First-principles data

formula	space group	case	theory	remark	result
[TeO(HO2)(OH)2]- in aqueous media	-	seesaw, singlet, ligand bound by 1 O, protonated at O; ligand, in any protonation state: peroxide	ωB97M-V/SMD//B3LYP-D4 with no outer waters	-	highest occupied MO energy -9.141 eV; E_LUMO (possibly a diffuse state) 0.681 eV; continuum solvation energy -302.4 kJ/mol; dipole moment μ about the centre of mass 7.35 D
Ce-doped antipolar orthorhombic Pbca Hf0.5Zr0.5O2 with 12.5% of the cation sites occupied by Ce	-	in-plane lattice fixed to the polar phase's (001) plane at 0% biaxial strain, most stable orientation of this phase, one Hf14Zr14Ce4O64 special quasirandom structure	DFT-LDA	not checked against measurements	relative energy with respect to the ferroelectric Pca2_1 film -4.9 meV per formula unit
Te substituting for S beside an empty S site in the other S sublayer of an unsupported 2H-WS2 monolayer	-	-	r2SCAN+rVV10 + SOC	such values missed their lab check	transition level ε(0/1-) measured from the VBM 1.59 eV; transition level ε(0/1-) measured down from the CBM 0.13 eV; CTL (0/-1) w.r.t. vacuum -4.14 eV
monoclinic HfO2	P21/c	Ca on Hf's site next to interstitial H, net spin 1 μB at charge +2 and 0 μB at charge +1	DFT (r2SCAN)	the same atoms are lower as another defect; one charge would lose its carrier to a band; the host itself traps this carrier about as well; this method missed its lab check	transition level ε(2+/1+) measured from the VBM -0.12 eV; transition level ε(2+/1+) measured down from the CBM 4.70 eV
gas-phase dissociative electron attachment e⁻ + TaO(OH)(OtBu)2 → TaO(OtBu)2 + OH⁻	-	-	r2SCAN-D4//ωB97X-D3(BJ)	not checked against measurements	0 K thermochemical threshold energy 3.82 eV
the transition state of the gas-phase ligand exchange GeCl4 + Ga(CH3)3 → GeCl3CH3 + Ga(CH3)2Cl	-	singlet path	ωB97X-D3(BJ)	-	distance between the Ga and Cl atoms of the bond being made 2.45 Å; Mayer bond order between the bond-forming Ga and Cl atoms 0.38
(100)-oriented aluminum nitride surface	F-43m	N atom 2.05 Å below the topmost atom on the N-terminated side of a relaxed 19.7 Å thick (1×1) slab, other side Al-terminated, cleaved between planes 1.09 Å apart	DFT (r2SCAN)	may depend on the slab's thickness	outward relaxation relative to the bulk-terminated position -0.01 Å; in-plane displacement from the bulk position 0.00 Å; QTAIM atomic charge -2.35 e; d_min(N-Al) 1.882 Å; site-resolved magnetic moment 0.09 μB
amorphous indium gallium zinc oxide with an atomic ratio of In:Ga:Zn = 2:1:3	-	O atom (bonded to 2 In and 2 Zn at 1.99 to 2.22 Å), non-defective cell, melt-quench realization 3	LAK on r2SCAN geometries	such values missed their lab check; a learned potential made the glass	¹⁷O quadrupolar coupling constant C_Q -3.47 MHz
shorted FeCAP made of (001)-oriented Pca21 Hf0.5Zr0.5O2 and Mo(110) electrodes	-	8 cation planes thick, ordered alloy, bcc Mo strained to fit the film, abrupt single-domain model, polarization counted from cubic fluorite, polarized from bottom to top, with one O vacancy between cation planes 7 and 8 from the bottom, on a site that is threefold in the bulk, one per 79 Å², neutral cell, planes counted from the interface that the polarization points away from	r2SCAN+rVV10	not checked against measurements	electronic density of states D(EF) in cation layer 7 0.034 per eV per cation; electronic density of states D(EF) in cation layer 8 0.17 per eV per cation
gas-phase protolysis transition state [RhCl3···(CH3)2NNH2]‡ leading to Rh(CH3N(CH3)NH)Cl2 + HCl	-	singlet PES	ωB97X-D3(BJ)	-	magnitude of the imaginary wavenumber 695 cm-1; net charge of the first reactant fragment from Hirshfeld population analysis -0.39 e
niobium diboride	P6/mmm	substitutional Fe impurity at the Nb site	DFT (r2SCAN)	-	net Bader charge of iron 0.92 e; local magnetic moment on Fe 2.98 μB; V_rel -2.6 Å3; d_min(Fe-B) 2.39 Å; d_min(Fe-Nb) 3.09 Å
NbSi2	P6222	interstitial Ru	RPBE on r2SCAN geometries	not checked against measurements	solution energy of Ru relative to bulk Ru 2.37 eV